Within DFT-r2SCAN, the (001) surface of Ti5NbAl6 (Immm) (5.9 Å film) is found to have a workfunction of 4.1 eV.

Within WC, the (100) LaCo$_{2}$B$_{2}$ surface (I4/mmm) (7.1 Å thick film) is found to have a workfunction of 4.0 eV.

Within HISS, the (110) Pd$_{2}$GeSi surface (P4mm) (4.8 Å thick film) is found to have a calculated electronic band gap of 0.0 eV.

Within r2SCAN+D3(BJ)-ATM, Ca substituting for In in wolframite InTaO4 (P2/c) (1 in 4) is found to have a M$_{tot}$ per cell of 1 Bohr magnetons and a maximum spin magnetic moment on a single atom of 0.137 Bohr magnetons.

Mo$_{\mathrm{Sn}}$ in chalcopyrite CdSnAs$_{2}$ (I$\bar{4}$2d) (1 of 8 replaced) was studied in DFT-HSE06 (remark: doubtful: it includes the strain energy of another functional's geometry), where its energy of substitution equals 1.6 eV.

V$_{\mathrm{Te}}^{×}$ (site 1 of 6) in W$_{2}$MoTe$_{6}$ (P3m1) (36-atom host supercell) was studied in GW (G₀W₀@r2SCAN), where its calculated widest gap in the density of states around E$_{F}$ equals 0.648 eV and its calculated ε(lowest unoccupied) − ε(highest occupied) equals 0.648 eV.

A neutral Al-on-Hf antisite in Hf2Cr3Al (R-3m) (24-atom cell, from the pure elements) was studied in AM05 (remark: doubtful: it includes the strain energy of another functional's geometry), where its defect formation energy equals 0.6 eV.

CsKCa2Bi2 (P4mm) was studied in DFT-r2SCAN, where its bulk modulus B equals 17 GPa.

CaLa$_{2}$Pd (Pnma) was studied in DFT-PBEsol, where its E$_{form}$ equals -0.4 eV/atom.

Ge$_{\mathrm{Sc}}^{×}$ (next to 1 As, 2 Ge and 3 Te) in Sc$_{4}$GeAsTe$_{2}$ (P2/m) (pure-element reservoirs, 32-atom supercell) was studied in SOGGA11 (remark: doubtful: it includes the strain energy of another functional's geometry), where its defect formation energy equals 2.9 eV.

A 2D slab of NdTe$_{3}$ (Cmcm) (1 ML) was studied in LDA+U+SOC (remark: doubtful), where its DOS near E$_{F}$ (about ±0.2 eV) equals 0.334 states/eV per atom.

Within DFT-r2SCAN, V$_{\mathrm{C}}^{×}$ (next to 3 Si and 1 Sn) in SnSi$_{3}$C$_{2}$Ge$_{2}$ (P3m1) (32-atom host supercell) is found to have a DOS near E$_{F}$ (about ±0.4 eV) of 0.168 states/eV per atom.